Compound & System & Method & Remark & Passivation energy with respect to molecular F$_2$ for E$_F$ at midgap of amorphous InGaZnO$_4$ (exothermic < 0) [eV] & Reaction energy of defect + 2 HF → passivated defect + H$_2$ (negative if exothermic), Fermi level at mid-gap of amorphous InGaZnO$_4$ [eV] \\
\hline
O vacancy decorated with 2 F atoms near the amorphous SiO$_2$/amorphous InGaZnO$_4$ interface & at a depth of 5.6 Å in amorphous SiO$_2$ from interface 1 & DFT-HSE06 & one site in one model; not checked against measurements & -4.14 & 1.67 \\